zincblende Si0.5Ge0.5, vanadium interstitial, an ordered alloy, charge +1, spin 2, about Td symmetry, nucleus: Ge with 4 Si at 2.40 to 2.46 Å and 1 V at 2.81 Å, 2.81 Å from the atom with the most spin, mean of 6 alike
functional: DFT-HSE06
remark: the ground state is unsure; a mean over unlike nuclei or directions; the isotropic part lacks core polarization
smallest-magnitude principal value of the ⁷³Ge hyperfine tensor: -0.88 MHz
⁷³Ge hyperfine principal value A2 (ordered by magnitude): 1.67 MHz
largest-magnitude principal value of the ⁷³Ge hyperfine tensor: 2.32 MHz